Relaxed structures from a DFT study of Zn2SnO4 (P4122) with Ti on 12.5% of the Sn sites (1.5×10²¹ cm⁻³); periodic array of neutral dopants, at the undoped r2SCAN lattice

They can include metastable forms, forms that only their symmetry keeps from distorting, and reference structures, such as a clean host or a free molecule. Many lattices were held, and may come from another functional.

A doped cell (32 O, 7 Sn, 1 Ti and 16 Zn atoms), relaxed in r2SCAN on the undoped crystal's lattice:
56
Lattice="6.133 6.133 0 -6.133 6.133 0 0 6.133 8.6148" pbc="T T T"
Zn 0.035 1.413 0.02
O -4.477 6.23 0.007
Ti -3.07 7.471 0
Sn 3.064 7.561 0.001
O -1.585 2.94 0.088
O 4.588 6.207 0.056
O -1.617 9.031 0.064
Zn 1.542 4.554 1.05
Zn 1.553 10.697 1.091
O -2.966 7.709 1.982
O -0.066 1.569 2.103
O -0.093 7.69 2.082
O 3.193 7.719 2.073
Sn -1.473 9.198 2.108
Sn -1.44 3.07 2.16
O -2.929 4.569 2.245
O -0.08 4.585 2.193
Zn -1.417 6.144 2.152
O -2.941 10.702 2.225
O -0.07 10.687 2.2
Zn -1.375 12.267 2.157
Zn -4.564 7.684 3.209
Zn 1.531 7.693 3.222
O -1.59 9.327 4.198
O 4.556 9.34 4.235
Zn -0.003 4.763 4.309
O -1.571 6.082 4.256
Sn -3.07 10.834 4.294
Sn 3.065 10.834 4.322
Zn -0.002 10.855 4.308
O -1.563 12.201 4.261
O 1.566 6.081 4.361
O -4.56 9.339 4.381
O 1.586 9.325 4.418
O 1.558 12.202 4.354
Zn -1.535 7.696 5.395
Zn -1.573 13.816 5.404
O -6.058 10.717 6.423
O -3.21 10.702 6.372
O 0.066 10.687 6.416
O 2.936 10.703 6.391
Zn 1.411 6.142 6.467
O 0.089 7.69 6.534
Sn 1.469 9.198 6.508
Zn 1.37 12.267 6.459
O 0.061 13.834 6.512
O 2.935 13.852 6.544
Sn 1.435 15.335 6.455
O 2.963 7.71 6.635
Zn -1.558 10.698 7.525
Zn 4.584 10.687 7.566
O 1.579 15.205 8.528
O 1.611 9.03 8.553
O 1.54 12.339 8.56
O -1.662 12.365 8.607
Zn -0.039 13.679 8.596
